Computed values

[r²SCAN] Li2NaSb (Fm-3m): shear modulus G = 25.5 GPa, Young's modulus E = 60 GPa